First-principles data

V6RuCo in Pm-3, no. 200
functional: hybrid DFT (HSE06)
computed band gap: 0.0 eV